Computed values

Calculations on Ta_W in freestanding 1L WSe2 (2H phase, biaxial strain ε = +2%) with rev-vdW-DF2 (remark: not checked against measurements) yield a charge-neutral formation energy with respect to bcc tantalum and bcc tungsten of -0.71 eV.
Calculations on N on S's site beside N on S's site across the layer in free-standing monolayer 2H-MoS2 with r²SCAN+rVV10 (remark: a lower bound, as the guest's own compounds aren't counted; not checked against measurements) yield a neutral-state formation energy, Mo-rich, relative to N2 gas for N of 0.67 eV and a neutral-state formation energy, S-rich, relative to N2 gas for N of 3.44 eV.
Calculations on an adatom of B on free-standing monolayer 2H-WS2 with HSE (remark: the same atoms are lower as another defect; not checked against measurements) yield a neutral formation energy referenced to α-B of 4.26 eV.
Calculations on freestanding monolayer h-BN with Si substituted at the B site with rev-vdW-DF2 (remark: depends on the cell's size; a lower bound, as the guest's own compounds aren't counted; not checked against measurements) yield an E_f (q = 0, B-rich, μ_Si = μ(diamond-structure Si)) of 3.01 eV and an E_f (q = 0, N-rich, μ_Si = μ(diamond-structure Si)) of 0.46 eV.
Calculations on OH on Te's site in free-standing monolayer 2H-MoTe2 with rev-vdW-DF2 (remark: the same atoms are lower as another defect; not checked against measurements) yield a formation energy when neutral (from O2 gas, H2 gas and solid Te) of -1.07 eV.
With r²SCAN+rVV10, we obtain for Al on Mo's site in free-standing monolayer 2H-MoSe2 (remark: not checked against measurements) a neutral-state formation energy (reference phases: FCC Al, BCC Mo) of 2.69 eV.